Computed values

an unsupported (001) thin film of brookite-phase TiO2 with 6 cation layers (indexed on a 9.2 × 5.4 × 5.1 Å cell, with 1 NH3 taken up on each face per 50 Å² cell) was studied in r2SCAN on r2SCAN+rVV10 geometries (remark: not checked against measurements; sensitive to the arrangement of H), where its abs. face-to-face vacuum-level offset equals 0.00 eV.
Within r2SCAN on r2SCAN+rVV10 geometries, a free-standing (100) film of 8 cation layers cut from tetragonal (P42/nmc) ZrO2 (indexed on a 3.6 × 3.6 × 5.2 Å cell, with 3 × (O replaced by NH) on each face per 37 Å² cell) (remark: not checked against measurements; it may have no barrier to the lower form; sensitive to the arrangement of H; only metastable) is found to have an abs. face-to-face vacuum-level offset of 0.09 eV.
Within LDA on r2SCAN+rVV10 geometries, a free-standing Hf0.5Zr0.5O2 slab (parent phase: monoclinic P21/c, orientation: (-101), cation layers: 8) (Hf and Zr in alternate planes, with 3 NH3 taken up on each face per 35 Å² cell) (remark: not checked against measurements; some molecules are loosely bound and turn easily; sensitive to the arrangement of H) is found to have an abs. face-to-face vacuum-level offset of 0.00 eV.
a slab model of the tetragonal HfO2 (110) surface (P42/nmc, free-standing, 8 cation layers) (indexed on a 3.6 × 3.6 × 5.2 Å cell, with 2 H2O taken up on each face per 26 Å² cell) was studied in r2SCAN+rVV10 (remark: not checked against measurements; it may have no barrier to the lower form; sensitive to the arrangement of H; only metastable), where its abs. face-to-face vacuum-level offset equals 0.01 eV and its ionization potential change ΔI compared with the bare slab (bulk valence band top to vacuum level, both faces averaged) equals -2.26 eV.